DFT results

- NiSi (Pnma, No. 62), point defect Be_Ni, chemical-potential range limited by precipitation of the pure elements or by vacancies forming spontaneously, without other compounds as competing phases: r²SCAN (remark: not checked against measurements) solution energy (Ni-rich, Be from bulk Be) 2.00 eV, solution energy (Si-rich, Be from bulk Be) 1.05 eV
- additional ruthenium atom in the amorphous CaMgSi₂O₆ matrix, charge state +1, EF at midgap, averaged over the lowest-energy site of each cell: HSE06 on r2SCAN geometries (remark: not checked against measurements; a learned potential made the glass) solution energy (against a free Ru atom) -2.33 eV
- NiSi₂ (Fm3̄m, No. 225), point defect Nb_Ni, chemical-potential range limited by precipitation of the pure elements or by vacancies forming spontaneously, without other compounds as competing phases: RPBE on r2SCAN geometries (remark: not checked against measurements) solution energy (Ni-rich, Nb from bulk Nb) 2.56 eV, solution energy (Si-rich, Nb from bulk Nb) 1.63 eV
- one Ir atom incorporated in the a-SiC:H network with 42% H, charge state -1, EF at midgap, averaged over the lowest-energy site of each cell: PBEsol on r2SCAN geometries (remark: not checked against measurements; the glass is a bond-switching model) solution energy (against bulk Ir) 0.77 eV, solution energy (against a free Ir atom) -7.60 eV
- glassy Zr₂Al₂O₇, one Ar atom, min.-energy site, 1 cell, d(center–nearest atom) = 2.5 Å in pristine glass, min. contact d(Ar···O) = 2.64 Å: rev-vdW-DF2 on r2SCAN+rVV10 geometries (remark: not checked against measurements; a learned potential made the glass) solution energy (from the free gas, negative if bound) 1.24 eV
- N₆Ta₅ (P6₃/mcm, No. 193), point defect La_Ta, most stable of the symmetry-inequivalent sites: r²SCAN (remark: not checked against measurements; the ideal crystal is unstable in this method) solution energy (against bulk La and bulk Ta) 1.63 eV
- Mo₃Si (Pm3̄n, No. 223), point defect Os_Mo, chemical-potential range limited by precipitation of the pure elements or by vacancies forming spontaneously, without other compounds as competing phases: optB86b-vdW on r2SCAN geometries (remark: not checked against measurements) solution energy (Mo-rich, Os from bulk Os) 0.90 eV, solution energy (Si-rich, Os from bulk Os) 0.49 eV
- HfC (Fm-3m), Ru on Hf's site, rich limits set by the pure elements or spontaneous vacancies, ignoring other compounds: RPBE on r2SCAN geometries (remark: not checked against measurements) solution energy (Hf-rich, Ru from bulk Ru) 3.22 eV, solution energy (C-rich, Ru from bulk Ru) 2.10 eV
- amorphous HfO2, one triplet O2 molecule, at one cell's lowest site, centred 2.08 Å from the nearest atom of the undisturbed glass, closest contact O to O 2.29 Å: PBE0-D3(BJ) on r2SCAN+rVV10 geometries (remark: not checked against measurements; a learned potential made the glass; bonds of the glass change; the search can miss sites where the gas takes an electron or reacts; the gas is partly an ion, which semilocal DFT favours) solution energy (from the free gas, negative if bound) 1.61 eV
- interstitial Zr impurity in hydrogenated silicon nitride dielectric (amorphous SiN:H, [H] = 20 at.%), charge state +3, EF at midgap, averaged over the lowest-energy site of each cell: DD-PBE0 on r2SCAN geometries (remark: not checked against measurements; the glass is a bond-switching model) solution energy (against a free Zr atom) -3.97 eV
- SiTi (Pnma, No. 62), point defect Al_Si: optB86b-vdW on r2SCAN geometries (remark: not checked against measurements) solution energy (against bulk Al and bulk Si) 0.89 eV
- additional lithium atom in the amorphous HfO₂ matrix, charge state +1, EF at midgap, averaged over the lowest-energy site of each cell: PBEsol on r2SCAN geometries (remark: not checked against measurements; a learned potential made the glass) solution energy (against bulk Li) -2.20 eV, solution energy (against a free Li atom) -3.88 eV
- N₂TaTi (I4₁/amd, No. 141), point defect Pt_N, ordered alloy: optB86b-vdW on r2SCAN geometries (remark: not checked against measurements) solution energy (against bulk Pt and N2) 6.03 eV
- additional silver atom in the amorphous Si₄O₅N₂ matrix, charge state +2, EF at midgap, averaged over the lowest-energy site of each cell: r2SCAN+rVV10 on r2SCAN geometries (remark: not checked against measurements; a learned potential made the glass; charge or spin leaves the guest in some cells) solution energy (against bulk Ag) 4.63 eV, solution energy (against a free Ag atom) 1.46 eV
- MoSi₂ (I4/mmm, No. 139), point defect Co_Si, chemical-potential range limited by precipitation of the pure elements or by vacancies forming spontaneously, without other compounds as competing phases: optB86b-vdW on r2SCAN geometries (remark: not checked against measurements; may not be converged with the cell's size) solution energy (Mo-rich, Co from bulk Co) 1.39 eV, solution energy (Si-rich, Co from bulk Co) 2.08 eV
- an extra Rh atom in amorphous Ga2O3, charge 0, mean over cells' lowest sites: PBEsol on r2SCAN geometries (remark: not checked against measurements; a learned potential made the glass; charge or spin leaves the guest in some cells; this method may prefer other sites) solution energy (against bulk Rh) 1.92 eV, solution energy (against a free Rh atom) -4.76 eV